Compound & Symmetry & Functional & Result \\
\hline
PbTeS3 & Pnma & r2SCAN+rVV10 & theoretical direct band gap 0.77 eV; theoretical band gap including spin-orbit coupling 0.56 eV \\
AlPd$_{6}$ & R$\bar{3}$m, no. 166 & r2SCAN & density of electronic states at ε$_{F}$ 0.82 per eV per atom \\
CsRb2TlCl6 & R-3 & r2SCAN+rVV10 & minimum Tl–Cl interatomic distance 2.60 angstrom; minimum Rb–Cl interatomic distance 3.27 angstrom; minimum Cs–Cl interatomic distance 3.35 angstrom \\
Cu$_{2}$FePt$_{5}$ & I4/mmm, no. 139 & r2SCAN & ΔH$_{f}$ -0.23 eV/atom \\